Crystal; Space group; Case; Functional; Remark; Result
ordered Hf₀.₇₅Zr₀.₂₅TiMnRu; No. 215; -; PBEsol; -; bulk modulus B_0 198 GPa
Ni₈N; No. 225; (111) slab, 12.3-Å-thick slab; r2SCAN+rVV10; -; magnetization M 0.47 μB/atom
Ga₃MnCa₃Ge₂; No. 189; (101̄0) slab, 12.0-Å-thick slab; PBEsol; -; "DOS within ~0.2 eV of E_F 0.508 states/eV per atom; spin polarization ratio near the Fermi energy -21.51 %; highest spin magnetic moment among all atomic sites 3.321 Bohr magnetons"
SnCd₂Br₆; No. 12; -; HSE06+D3; -; volume 32.0 A^3/atom
Ni₃Mo₄; No. 191; -; SevenNet-0 (machine-learned potential); -; bulk modulus B_0 258 GPa
Ni₁₂Pt₂Si₇; No. 174; neutral vacant Pt site (Va_Pt) (site 2 of 2), 42 atoms per supercell; PBEsol; -; DOS within ~0.4 eV of E_F 0.469 states/eV per atom
RaBe2P2; I4/mmm; (100) surface, 7.5 Å film; HSE06; -; electron affinity (EA) 3.55 eV
AgBr₃; No. 166; (112̄0) slab, 4.2-Å-thick slab; SCAN+rVV10; -; calculated bandgap 1.31 eV
ordered Ba₀.₅Sr₀.₅Co₂O₃; No. 12; -; HISS; -; volume 13.9 A^3/atom
PtSn2; P21/c; -; PBEsol; -; formation energy from the elements -0.46 eV/atom
ScYO₂; No. 166; neutral vacant Sc site (Va_Sc), supercell size: 28 atoms, reference: pure elements; r2SCAN; -; formation enthalpy 2.68 eV
Sn₃Cl₈; No. 14; -; LDA; doubtful: it includes the strain energy of another functional's geometry; formation energy from the elements -1.08 eV/atom
YbNi; No. 62; (010) slab, 9.7-Å-thick slab; HSE06; doubtful: it includes the strain energy of another functional's geometry; E_surf 1.02 J m-2
InAu₂Ba; No. 166; neutral In self-interstitial (Inᵢ), 32 atoms per supercell; r2SCAN; -; DOS within ~0.4 eV of E_F 0.532 states/eV per atom
hP12-WB2; P63/mmc; Fe substituting for W, 1 in 16; PET-OMat-S (machine-learned potential); -; substitution energy E_sub 0.68 eV
WRu3Si2; P4/mmm; Ge substituting for Si, 5.56% Ge; r2SCAN; -; "a-axis lattice constant 2.869 angstrom; cell length c 9.568 angstrom; average distance from the dopant site to its 8 nearest neighbors 2.520 angstrom; lattice volume change on a per-atom basis 0.350 %"
ordered Mg₀.₅Cd₀.₅Se₀.₂₅Te₀.₇₅; No. 25; neutral vacant Te site (Va_Te) (site 2 of 2), supercell size: 32 atoms, reference: pure elements; HSE06; -; formation enthalpy 3.02 eV
TiPbO₃; No. 15; substitutional Ge impurity at the Pb site (Ge_Pb) (site 2 of 2), sublattice concentration 1/8; LDA; doubtful: it includes the strain energy of another functional's geometry; substitution energy E_sub 0.06 eV
PdCo₃Fe₄; No. 139; -; PET-OMat-S (machine-learned potential); -; volume 12.2 A^3/atom
Mn₃N; No. 187; -; PBEsol; -; "DOS within ~0.2 eV of E_F 0.666 states/eV per atom; mean Fermi velocity ⟨v_F⟩ 3.415 10⁵ m/s"
Ag₂SrTe₂; No. 139; substitutional Se impurity at the Te site (Se_Te), sublattice concentration 1/18; LDA; doubtful: it includes the strain energy of another functional's geometry; substitution energy E_sub -0.31 eV
IrPtSn4; P4/mmm; -; PET-MAD-S 1.6 (machine-learned potential); -; "modulus of rigidity (Hill average) 32.33 GPa; E_VRH 87.09 GPa; C11 136.4 GPa; C12 77.11 GPa; C13 71.07 GPa; C33 142.6 GPa"
Al₃CuIr₂Ru₂; No. 166; -; PBEsol; -; formation energy from the elements -0.53 eV/atom
Mn₁₂Ti; No. 12; neutral vacant Mn site (Va_Mn) (12-fold site), 26-atom supercell, Ti-rich conditions; r2SCAN; -; formation enthalpy 1.83 eV